First-principles data

the neutral complex [Co(C₇H₄O₃)(H₂O)₄] in water (octahedral, quartet, ligand bound by 1 carboxyl O and 1 phenolic O; ligand, in any protonation state: salicylate) was studied in B3LYP-D4/C-PCM with no outer waters, where its O-H bond length of the most positive H equals 0.971 Å, its zero-point energy equals 509.5 kJ/mol and its coordination number of Co equals 6.
Within B3LYP-D4/C-PCM with no outer waters, [Ce(C₄H₅O₆)(H₂O)₆]²⁺(aq) (square antiprismatic, doublet, ligand bound by 1 alcohol OH and 1 carboxyl O, protonated at alcohol O, carboxyl O and coordinated alcohol O; ligand, in any protonation state: L-tartrate) is found to have a O-H bond length of the most positive H of 0.970 Å, a zero-point energy of 643.7 kJ/mol and a coordination number of Ce of 8.
Within B3LYP-D4/C-PCM with no outer waters, aqueous [Ta(C6H10NO4)(OH)2(H2O)] (distorted pentagonal bipyramidal, singlet, ligand bound by 2 alcohol O, 1 amine N and 1 carboxyl O; ligand, in any protonation state: bicinate) is found to have a O-H bond length of the most positive H of 0.971 Å, a zero-point energy of 584.8 kJ/mol and a coordination number of Ta of 7.
Within B3LYP-D4/C-PCM with no outer waters, the aqueous [VO(C₂HO₄)(C₂H₂O₄)(OH)(H₂O)₂]⁺ ion (distorted octahedral, singlet, ligand bound by 2 carboxyl O, protonated at carboxyl O ×3; ligand, in any protonation state: oxalate) is found to have a O-H bond length of the most positive H of 0.974 Å, a zero-point energy of 411.8 kJ/mol and a coordination number of V of 6.
aqueous [Ti(C2O4)(H2O)4]⁺ (octahedral, doublet, ligand bound by 2 carboxyl O; ligand, in any protonation state: oxalate) was studied in B3LYP-D4/C-PCM with no outer waters, where its O-H bond length of the most positive H equals 0.972 Å, its zero-point energy equals 325.5 kJ/mol and its coordination number of Ti equals 6.
the [PtCl(OH)₂(H₂O)]⁻ anion in water (sq. planar, 2S + 1 = 1) was studied in B3LYP-D4/C-PCM with no outer waters, where its O-H bond length of the most positive H equals 0.973 Å, its zero-point energy equals 136.3 kJ/mol and its coordination number of Pt equals 4.
[Hg(C₃H₄N₂)₂(H₂O)₂]²⁺(aq) (roughly seesaw, singlet, ligand bound by 2 ring N, protonated at ring N ×2; ligand, in any protonation state: imidazole) was studied in B3LYP-D4/C-PCM with no outer waters, where its O-H bond length of the most positive H equals 0.970 Å, its zero-point energy equals 510.0 kJ/mol and its coordination number of Hg equals 4.
the [Pb(C₆H₄O₂)(OH)]⁻ anion in water (distorted trigonal pyramidal, singlet, ligand bound by 2 phenolic O; ligand, in any protonation state: catecholate) was studied in B3LYP-D4/C-PCM with no outer waters, where its O-H bond length of the most positive H equals 0.970 Å, its zero-point energy equals 254.2 kJ/mol and its coordination number of Pb equals 3.
Within B3LYP-D4/C-PCM with no outer waters, the neutral complex [Ba(C₅H₇O₂)(OH)(H₂O)₇] in water (distorted bicapped square antiprismatic, singlet, ligand bound by 2 carbonyl O; ligand, in any protonation state: acetylacetonate) is found to have a O-H bond length of the most positive H of 0.970 Å, a zero-point energy of 761.2 kJ/mol and a coordination number of Ba of 10.0.
Within B3LYP-D4/C-PCM with no outer waters, the [Co(H₂PO₄)₃(H₂O)₃]⁻ anion in water (octahedral, quartet, ligand bound by 3 phosphoryl O, protonated at phosphoryl O ×6; ligand, in any protonation state: phosphate) is found to have a O-H bond length of the most positive H of 0.973 Å, a zero-point energy of 505.0 kJ/mol and a coordination number of Co of 6.